Compound; Space group; Case; Theory; Largest Al–ligand distance in the first coordination shell [Å]; Volume strain ε_V [%]
AgAl4Au4Sr2Zn; C2/m, monoclinic; at 1 GPa; r2SCAN; 2.839; -1.341